Calculated properties

monoclinic SbAsF6 in Pm by PET-MAD-S 1.6+D3(BJ) (machine-learned potential) (remark: doubtful: it relaxed to a cell whose proportions differ from the given one's by over 8%) → Voigt–Reuss–Hill shear modulus 6.91 GPa, aggregate Young's modulus Y (VRH) 18.41 GPa, Poisson's ratio (Voigt–Reuss–Hill average) 0.332
Ag in Fm-3m by SevenNet-0 (machine-learned potential) → Voigt–Reuss–Hill shear modulus 15.75 GPa, aggregate Young's modulus Y (VRH) 44.68 GPa, C11 104.2 GPa, C12 84.42 GPa, C44 21.50 GPa [experiment: shear modulus = 30.3 GPa (fcc), Young's modulus = 76 GPa (fcc), C11 = 122 GPa (fcc), C12 = 89.7 GPa (fcc, single crystal, 298 K), C44 = 46 GPa (fcc, single crystal)]
trigonal Hg3SSeTe in P3m1 by DFT-PBE (remark: doubtful: the k-mesh, or the interpolation on it, may be too coarse) → Voigt–Reuss–Hill shear modulus 11.31 GPa, aggregate Young's modulus Y (VRH) 31.04 GPa, C11 57.93 GPa, C12 34.61 GPa, Poisson's ratio (Voigt–Reuss–Hill average) 0.372, isotropic aggregate VP 2.741 km s⁻¹
trigonal Cd4Hg2STe5 in P3m1 by Stillinger-Weber (force field) → Voigt–Reuss–Hill shear modulus 19.37 GPa, aggregate Young's modulus Y (VRH) 50.92 GPa, C11 74.73 GPa, C12 33.66 GPa, C13 29.73 GPa, C33 75.79 GPa
SiGe in P-3m1 by DFT-PBEsol → Voigt–Reuss–Hill shear modulus 52.16 GPa, aggregate Young's modulus Y (VRH) 129.0 GPa, C11 158.6 GPa, C12 52.25 GPa, C13 32.06 GPa, C33 185.5 GPa
trigonal CaPb2AsBi in P3m1 by PET-OMAD-S (machine-learned potential) → Voigt–Reuss–Hill shear modulus 4.59 GPa, aggregate Young's modulus Y (VRH) 13.21 GPa, C11 44.54 GPa, C12 42.40 GPa, C13 30.26 GPa, C33 43.28 GPa
Ni3Hg2Ga in P4/mmm by MACE-MPA-0 (machine-learned potential) → Voigt–Reuss–Hill shear modulus 36.63 GPa, aggregate Young's modulus Y (VRH) 99.58 GPa, C11 143.2 GPa, C12 107.1 GPa, C13 104.4 GPa, C33 144.5 GPa
rhombohedral ordered Sn0.1Si0.4Ge0.5 in R3m by PET-OMAD-S (machine-learned potential) → Voigt–Reuss–Hill shear modulus 36.28 GPa, aggregate Young's modulus Y (VRH) 92.59 GPa, C11 124.6 GPa, C12 43.41 GPa, C13 37.02 GPa, C33 136.2 GPa
InAlSb2 in P-4m2 by PET-OMat-S+D3(BJ) (machine-learned potential) → Voigt–Reuss–Hill shear modulus 21.57 GPa, aggregate Young's modulus Y (VRH) 55.88 GPa, total energy with respect to the P3m1 structure -7.79 meV atom⁻¹, Poisson's ratio (Voigt–Reuss–Hill average) 0.295, theoretical Vickers hardness (Hv, empirical model) 3.257 GPa, isotropic aggregate VP 3.849 km s⁻¹
O1-NiO2 by PET-OMat-S+D3(BJ) (machine-learned potential) → Voigt–Reuss–Hill shear modulus 53.59 GPa, aggregate Young's modulus Y (VRH) 129.0 GPa, total energy with respect to the R-3m structure -10.18 meV atom⁻¹
trigonal calcium cadmium zinc oxide (CaCd2ZnO4) in P3m1 by SevenNet-l3i5 (machine-learned potential) → Voigt–Reuss–Hill shear modulus 20.50 GPa, aggregate Young's modulus Y (VRH) 57.32 GPa, C11 122.4 GPa, C12 78.60 GPa, C13 77.87 GPa, C33 130.5 GPa
KH2PO3Se in Cm by SevenNet-l3i5+D3(BJ) (machine-learned potential) → Voigt–Reuss–Hill shear modulus 13.42 GPa, aggregate Young's modulus Y (VRH) 33.94 GPa, Poisson's ratio (Voigt–Reuss–Hill average) 0.264, isotropic aggregate VP 3.881 km s⁻¹, vt (polycrystal) 2.197 km s⁻¹, elastic Debye temperature θD 295.9 K
trigonal GeSSe in P3m1 by PBE+D3(BJ) → Voigt–Reuss–Hill shear modulus 22.68 GPa, aggregate Young's modulus Y (VRH) 57.04 GPa, C11 129.4 GPa, C12 42.85 GPa, C13 14.81 GPa, C33 33.71 GPa
In2TeSe in R3m by PET-OMAD-S+D3(BJ) (machine-learned potential) → Voigt–Reuss–Hill shear modulus 15.43 GPa, aggregate Young's modulus Y (VRH) 40.11 GPa, C11 59.65 GPa, C12 23.34 GPa, C13 20.74 GPa, C33 52.47 GPa
monoclinic hafnium platinum selenide (HfPtSe4) in P2/m by PBE+D3(BJ) → Voigt–Reuss–Hill shear modulus 22.21 GPa, aggregate Young's modulus Y (VRH) 55.93 GPa
rhombohedral ordered Al1.5In0.5O3 in R3 by SevenNet-l3i5 (machine-learned potential) → Voigt–Reuss–Hill shear modulus 105.6 GPa, aggregate Young's modulus Y (VRH) 269.6 GPa, C11 380.9 GPa, C12 156.8 GPa, C13 104.5 GPa, C33 333.5 GPa
alpha-CsPbI3 in Pm-3m by DFT-PBEsol → Voigt–Reuss–Hill shear modulus 7.43 GPa, aggregate Young's modulus Y (VRH) 19.50 GPa, C11 43.52 GPa, C12 4.35 GPa, C44 3.35 GPa
orthorhombic strontium zirconium hafnium oxide (Sr2ZrHfO6) in Pmm2 by SevenNet-0+D3(BJ) (machine-learned potential) → Voigt–Reuss–Hill shear modulus 72.77 GPa, aggregate Young's modulus Y (VRH) 188.9 GPa
tetragonal ordered PbS0.5Se0.5 in P4mm by DFT (LDA) → Voigt–Reuss–Hill shear modulus 28.48 GPa, aggregate Young's modulus Y (VRH) 72.82 GPa, Poisson's ratio (Voigt–Reuss–Hill average) 0.278
trigonal B6PSb5 in P3m1 by PET-OMat-S (machine-learned potential) → Voigt–Reuss–Hill shear modulus 84.77 GPa, aggregate Young's modulus Y (VRH) 200.3 GPa, C11 222.9 GPa, C12 50.93 GPa, C13 37.86 GPa, C33 245.4 GPa
Mg4TeO7 in F-43m by MACE-MPA-0 (machine-learned potential) → Voigt–Reuss–Hill shear modulus 39.74 GPa, aggregate Young's modulus Y (VRH) 105.9 GPa, C11 133.2 GPa, C12 91.31 GPa, C44 60.90 GPa, Poisson's ratio (Voigt–Reuss–Hill average) 0.332
hexagonal titanium nitride (TiN) in P-6m2 by PET-OMat-S (machine-learned potential) → Voigt–Reuss–Hill shear modulus 172.8 GPa, aggregate Young's modulus Y (VRH) 424.3 GPa, ΔE relative to the B1 phase 314.8 meV atom⁻¹ [experiment: TiN (Fm-3m): shear modulus = 176.2 GPa, Young's modulus = 440 GPa]
wurtzite InAs in P63mc by DFT-r2SCAN → Voigt–Reuss–Hill shear modulus 28.35 GPa, aggregate Young's modulus Y (VRH) 73.02 GPa, C11 98.84 GPa, C12 42.13 GPa, C13 29.76 GPa, C33 115.0 GPa [experiment: InAs (F-43m): shear modulus = 28 GPa, Young's modulus = 76 GPa (polycrystal)]
trigonal indium gallium arsenide (In5GaAs6) in P31m by PET-OMAD-S (machine-learned potential) → Voigt–Reuss–Hill shear modulus 25.48 GPa, aggregate Young's modulus Y (VRH) 66.09 GPa, C11 90.18 GPa, C12 41.54 GPa, C13 29.69 GPa, C33 105.8 GPa